First-principles data

HSE predicts that Ag2CdSnSe2S2 (C2) has a computed smallest direct gap of 1.20 eV and a computed Eg^SOC of 1.16 eV.
r2SCAN+U gives GdMo5O8 (No. 14) a computed smallest direct gap of 1.61 eV.